Formula & Symmetry & Functional & Atomic volume [Å³/atom] \\
\hline
Ba3BiSnO4 & Aem2 & r2SCAN & 21.7 \\